| formula | symmetry | system | theory | remark | computed energy band gap [eV] |
|---|---|---|---|---|---|
| DyNiGa4 | Cmcm, no. 63 | - | DFT (r2SCAN) | 4f levels left out | 0.00 |
| Cu3AsO3 | R3c, no. 161 | NM calculation | r2SCAN+U | - | 2.18 |